DFT (r2SCAN) run on NbC [Fm-3m], in tension along [110], other stresses relaxed (remark: past the first instability in r2SCAN) finished: minimum Nb–C distance at maximum stress among atoms that are neighbors in the unstrained crystal = 2.11 Å, largest separation of initially neighbouring niobium and carbon atoms at the highest stress reached = 2.65 Å